DFT results

formula	symmetry	system	theory	remark	result
HfC	Fm-3m, #225	palladium impurity atoms dissolved, chemical potentials bounded by the elemental phases or spontaneous vacancy formation, competing compounds not considered	optB86b-vdW on r²SCAN geometries	the same calculation in r2SCAN missed its lab check	equilibrium activation energy Q for diffusion via C vacancies in the Hf-rich limit, measured from its lowest-energy site 3.44 eV; C-rich equilibrium activation enthalpy of diffusion via V_C, with its most stable site as the zero of energy 5.57 eV
WC	P-6m2, #187	palladium impurity atoms dissolved, chemical potentials bounded by the elemental phases or spontaneous vacancy formation, competing compounds not considered	optB86b-vdW on r²SCAN geometries	the same calculation in r2SCAN missed its lab check; this route is in doubt	equilibrium activation energy Q for diffusion via C vacancies in the W-rich limit, measured from its lowest-energy site 8.70 eV; C-rich equilibrium activation enthalpy of diffusion via V_C, with its most stable site as the zero of energy 10.18 eV